Calculated properties

formula	symmetry	case	method	remark	result
AlIn₃N₃P	P3m1	-	r2SCAN	-	a 3.619 Å; c 11.71 Å; crystallographic density Dx 5.555 g/cc; ⟨dNN⟩ 2.112 Å
BiZn₂Ba₄AsSb₂	Pm	-	PET-MAD-S 1.6 (machine-learned potential)	-	formation energy from the elements -1.01 eV atom⁻¹
Al₅N₂P₂Sb	R3m	-	r2SCAN	-	formation energy from the elements -0.51 eV atom⁻¹
CaCuO2	P4/mmm	+0.8% biaxial strain in the (110) plane	r2SCAN	-	out-of-plane strain ε⊥ for the (110) orientation -0.316 %
SnY₂S	R3̄m	-	WC	-	DOS within ~0.2 eV of EF 0.619 states/eV per atom; mean Fermi velocity ⟨vF⟩ 4.298 10⁵ m/s
Al₂AuAgO₄	P6̄m2	-	LDA	-	cell volume per atom 10.8 Å^3/atom
AgScMg₄	P4/mmm	-	TM	-	DOS within ~0.2 eV of EF 0.675 states/eV per atom
HfTi2C3	P-3m1	at 10 GPa	PBEsol	-	cell volume per atom 12.2 Å^3/atom
AuScBa₂O₄	P4/mmm	-	r2SCAN	-	min. optical phonon freq. at Γ (imag. as negative) 71.05 cm⁻¹; relative permittivity εr (electronic contribution, averaged over directions) 4.515; long-wavelength refractive index n∞ averaged over polarisation directions 2.125; linear birefringence (e-ray index minus o-ray index) 0.131
MgCd4ZnO6	Pm	-	r2SCAN	-	calculated electronic band gap 0.90 eV
BiSnAu	F4̄3m	-	PBEsol+SOC	without LO-TO splitting	maximum zone-center phonon frequency (no LO-TO splitting) 93 cm⁻¹
ordered SrTe₀.₄S₀.₄Se₀.₂	C2/m	-	sX-LDA	-	calculated electronic band gap 2.01 eV